First-principles data

We ran HSE06 ΔSCF on the mean line of the regular Si atoms inside the Si in a stack of Al₂O₃/Si(001) (remark: one small model of the interface) and found that its XPS binding energy of Si 2p with respect to the silicon valence band edge, calibrated to a single experimental line is 99.17 eV.